Computed values

We ran r2SCAN on CmHf6N9 (R-3) and found that its bulk modulus is 161 GPa.